MoP (10-10) [P-6m2] on a ZnF2 (110) [P4_2/mnm] substrate by r2SCAN+rVV10 (remark: this method failed a lab check: work of separation) → ideal work of separation (W_sep) 0.45 J m⁻²
α-FeSi2 on Si(110), with segregated Li by r2SCAN meta-GGA → interfacial energy 0.87 J m⁻²
film of In (101) [I4/mmm] on AgCoO2 (0001) [P6_3/mmc] by r2SCAN+rVV10 with HSE06 band edges (remark: this method failed a lab check: a barrier's change between two metals on one substrate) → Schottky barrier height for electrons 1.46 eV, Schottky barrier height for holes 1.34 eV
Ru(0001) on TiAl-ended Ti3AlN(111) (antiperovskite structure) by r2SCAN+rVV10 (remark: this method failed its lab check) → separation work 5.86 J m⁻², work of adhesion (limited to the metal's work of cohesion) 5.86 J m⁻², wetting angle 36 degrees
MgS (100) [Fm-3m]/Al2O3 (11-23) [R-3c] stack by r2SCAN+rVV10 with HSE06 band edges → band offset VBM(film) − VBM(substrate) 2.69 eV, band offset CBM(film) − CBM(substrate) -1.67 eV
largely disordered AlCd gate on a-Al2O3, with 2 O/nm² at the interface by r2SCAN with HSE06 band edges (remark: a learned potential made the glass; doubtful) → Schottky barrier height for holes 4.597 eV
P6/mmm YCu5(0001) on R-3m Bi2Se3(0001) by r2SCAN+rVV10 (remark: this method failed a lab check: work of separation) → ideal work of separation (W_sep) 1.71 J m⁻²
BaZrO3 (100) [Pm-3m] on a Ru (10-10) [P6_3/mmc] substrate by r2SCAN+rVV10 (remark: this method missed its lab check) → optical dielectric constant of the film along the surface normal 4.52
InSe (0001) [P6_3/mmc] on a HfO2 (111) [Fm-3m] substrate by r2SCAN+rVV10 → ideal work of separation (W_sep) 0.27 J m⁻², shortest interatomic distance across the interface 3.22 Å, interface dipole Δ -0.08 eV
junction between Bi0.5La0.5GaO3 and KNbO3 grown on KNbO3(001) by a dielectric-dependent hybrid + SOC (remark: this method failed a lab check: barrier for electrons) → band offset CBM(second layer) − CBM(first layer) -1.735 eV
a-La0.8Zr0.2O0.97N0.42/GaN insulator-semiconductor interface by dielectric-dependent PBE0 (remark: a learned potential made the glass) → computed Eg of the dielectric 3.342 eV
Nb(110) on Ga2O3(100) (β-gallia structure) by r2SCAN+rVV10 with HSE06 band edges → Schottky barrier height for electrons 0.25 eV
film of MgPd (110) [Pm-3m] on P2O5 (100) [Pnma] by r2SCAN+rVV10 with HSE06 band edges (remark: this method failed a lab check: a barrier's change between two metals on one substrate) → Schottky barrier height for electrons 0.53 eV, Schottky barrier height for holes 7.07 eV
I4/mmm NbPd3(112) on P6/mmm YGa2(0001) by r2SCAN+rVV10 → ideal work of separation (W_sep) 3.15 J m⁻², shortest interatomic distance across the interface 2.43 Å, contact potential difference (CPD) 0.59 eV
monolayer PtSe2 on Co(10-10) by r2SCAN+rVV10 with HSE06 band edges (remark: this method failed a lab check: a barrier's change between two contacts, against spectra) → Schottky barrier height for electrons 1.076 eV, Schottky barrier height for holes 0.665 eV
RhIn deposited on SiGe (110) by r2SCAN meta-GGA → interfacial energy 0.18 J m⁻²